Calculated properties

MACE-MPA-0 (machine-learned potential) gives Fe2SN3 (Pm) (remark: doubtful: it relaxed to a cell whose proportions differ from the given one's by over 8%) a transverse speed of sound in a polycrystal of 3.161 km/s and an elastic Debye temperature of 495.3 K.
MACE-MPA-0 (machine-learned potential) predicts that Al3Ti3Zr2 (F222) has a transverse speed of sound in a polycrystal of 3.159 km/s and an elastic Debye temperature of 400.7 K.
PET-OMAD-S (machine-learned potential) gives Sr5BaN3H3 (P31m) a transverse speed of sound in a polycrystal of 2.294 km/s and an elastic Debye temperature of 281.0 K.
SevenNet-l3i5 (machine-learned potential) gives ordered LaP0.25Sb0.25As0.5 (Cmmm) a transverse speed of sound in a polycrystal of 2.338 km/s and an elastic Debye temperature of 248.3 K.
SevenNet-l3i5 (machine-learned potential) gives Au8NbTi (P4/m) a transverse speed of sound in a polycrystal of 1.038 km/s and an elastic Debye temperature of 135.0 K.
r²SCAN predicts that SnTlTi6C2 (Fm-3m) has a transverse speed of sound in a polycrystal of 3.269 km/s and an elastic Debye temperature of 438.9 K.
GGA-PBEsol gives K4Ag2SbBi (Amm2) a transverse speed of sound in a polycrystal of 1.478 km/s and an elastic Debye temperature of 151.8 K.
PET-OMat-S (machine-learned potential) predicts that CuFe3Sb4Te4 (Pm) (remark: not the ground state) has a transverse speed of sound in a polycrystal of 1.214 km/s and an elastic Debye temperature of 132.3 K.